{"formula": "bare Ru(0001) surface", "case": "reaction SiCl4 → SiCl3* + Cl* (dissociative adsorption), 1.01 nm² slab cell", "xc": "RPBE//r2SCAN+rVV10", "remark": "not checked against measurements", "adsorption energy before reaction (negative if bound) [eV]": 0.81, "reaction energy (from the separated reactants to the product, at the best site found) [eV]": -1.35}
{"formula": "a-SiO₂ with 4.1 surface OH sites per nm²", "case": "etch step (*O)3Si(OH) + H2O(g) → (*O)2Si(OH)2 + *OH (H2O breaking the Si-O back bond, with a neighbouring group of the surface as the proton's relay), initial coordination shell of the reacting Si: 4 O at 1.59, 1.62, 1.64 and 1.65 Å, scissile bond 1.65 Å, supercell area 1.45 nm²", "xc": "HSE06-D3(BJ)//r2SCAN+rVV10 with a CCSD(T) cluster correction", "remark": "not checked against measurements; one patch of a glass that a learned potential made; one site of one small amorphous model; the surface is metastable, as it has a lower form", "adsorption energy before reaction (negative if bound) [eV]": -0.63, "reaction energy (from the separated reactants to the product) [eV]": -0.65}